First-principles data

| crystal | case | theory | remark | log10(s_r) at 300 °C, with s_r the reactive sticking coefficient without blocking by the layer |
|---|---|---|---|---|
| elementary step HCOOH* → HCO* + OH* over Mo(110) in the presence of 1.7 preadsorbed (CH3)3CN species per nm² | lateral cell area: 1.75 nm² | harmonic transition-state theory on rev-vdW-DF2 | this method missed its lab check on clean surfaces' barriers; any barrier to entering the layer is left out | 0.0 |
| reaction N2H4* → 2 NH2* on Rh(211) precovered with 1.7 (MeCp) per nm² | lateral cell area: 1.78 nm² | harmonic transition-state theory on RPBE//rev-vdW-DF2 | the layer has a lower arrangement that the search missed; any barrier to entering the layer is left out | -2.5 |
| N2H4* → NH2NH* + H* on Ru(10-15) precovered with 1.2 dmbd nm⁻² | 1.69 nm² cell, dmbd: 2,3-dimethylbutadiene | harmonic transition-state theory on optB88-vdW//rev-vdW-DF2 | the same calculation in rev-vdW-DF2 missed its lab check on clean surfaces' barriers; any barrier to entering the layer is left out | 0.0 |
| the reaction HI* → H* + I* on Ir(111) precovered with 2.9 PF3 per nm² | 1.03 nm² cell | harmonic transition-state theory on r2SCAN+rVV10//rev-vdW-DF2 | the same calculation in rev-vdW-DF2 missed its lab check on clean surfaces' barriers; any barrier to entering the layer is left out; the saddle is mainly another motion than the bond's breaking | 0.0 |